First-principles data

| Compound | Case | Method | Remark | Core-level C 1s binding energy (from the vacuum level of the adsorbate-free surface, calibrated to one measured line) [eV] |
|---|---|---|---|---|
| (101) face of alpha-cristobalite SiO2 carrying 4.9 hydroxyls per square nanometre as single silanols | C atom (in CH3Cl3Ta; bonded to 3 H and Ta) of the adsorbed product of the step O-TaCl4* + AlMe3 → O-TaMeCl3* + AlMe2Cl (earlier: TaCl5 binds at O-H and loses Cl as HCl), coverage 0.61 per nm² | HSE06 ΔSCF on r²SCAN+rVV10 geometries | its lab check passed, but had no case like this; the product may have lower forms | 289.70 |
| surface-hydroxylated m-HfO2(-111) (2.3 OH_t and 2.3 OH_br per nm²) | C atom (bonded to 3 H and N; one of 6 alike) of intact adsorbed ZrCp(NMe2)3, coverage 0.76 per nm² | PBEsol ΔSCF on r²SCAN+rVV10 geometries | its lab check passed, but had no case like this | 290.82 |